interstitial K in amorphous Ta2O5, net charge +1, Fermi energy at midgap, cell average over ground-state sites
functional: HSE06 on r2SCAN geometries
remark: not checked against measurements; a learned potential made the glass
solution energy (atomic K reference): -4.05 eV

TaC (Fm-3m), interstitial O, most stable site, O next to 1 C, O taken from H2O with release of H2
functional: r2SCAN+rVV10 on rescaled r2SCAN geometries
remark: not checked against measurements
energy of solution ΔE_sol (ZPE not included): 4.40 eV
ΔE_sol (with r2SCAN ZPE correction): 4.22 eV

vanadium nitride (P-6m2), point defect Cu_N, chemical-potential range limited by precipitation of the pure elements or by vacancies forming spontaneously, without other compounds as competing phases
functional: r2SCAN meta-GGA
remark: not checked against measurements
solution energy of Cu under V-rich conditions, relative to bulk Cu: 6.19 eV
solution energy of Cu under N-rich conditions, relative to bulk Cu: 8.90 eV

Ti2N (P42/mnm), Li on Ti's site
functional: RPBE on r2SCAN geometries
remark: not checked against measurements
heat of solution of lithium (references: bulk Li and bulk Ti): 1.82 eV